## BaMgZnGa2 [I-4m2], -1% uniaxial strain along [110]
MS-B86bl results
calculated VBM–CBM gap: 0.00 eV